Simulation summary

At the HSE06 level, Y4Pb3Si5 (C2, No. 5) shows a calculated band gap of 0.00 eV.

At the PBEsol level, Sr2NiF6 (Cmce, No. 64) shows a calculated band gap of 0.32 eV.